{"compound": "rhombohedral ZnBi₂SnO₆", "space_group": "R3", "method": "MACE-MPA-0 (machine-learned potential)", "minimum optical phonon frequency ω_min at the Γ point (imaginary modes negative) [cm^-1]": 79.16}
{"compound": "Li2HfMoO6", "space_group": "R3", "method": "PET-OMAD-S (machine-learned potential)", "minimum optical phonon frequency ω_min at the Γ point (imaginary modes negative) [cm^-1]": 142.4}